crystal  functional  remark  log10 of the high-pressure-limit rate constant in s⁻¹ at 400 °C
the gas-phase reaction ZrCl3(OiPr) → ZrCl3(OH) + propene  transition-state theory on r2SCAN-D4//PBE0-D3(BJ)  not checked against measurements  -2.6